Computed values

crystal & symmetry & functional & computed minimum vertical gap between the valence and conduction bands [eV] \\
\hline
Tl₂MnSe₂ & No. 12 & HSE06 hybrid DFT & 1.68 \\